DFT results

When the jump of one host Si atom into a neighboring Si vacancy in Mo5Si3 (space group I4/mcm) (3.33 Å jump with fractional vector 0.17, -0.17, -0.5, from the 8h Si site to an equivalent one) is calculated with RPBE (remark: not checked against measurements), the energy barrier is 2.76 eV.